* Cu2SrO2 in I41/amd, no. 141: PBE+D3 cell volume per atom 14.5 Å³/atom